First-principles data

compound & symmetry & system & functional & remark & ionization energy [eV] \\
\hline
In2CTe & R3m, no. 160 & (11-20) surface plane, 7.9 Å thin film & DFT-PBEsol & - & 4.88 \\
MoSSe & P6_3mc, no. 186 & 2D slab, layer count 2 & PBE+D3(BJ) & doubtful & 4.46 \\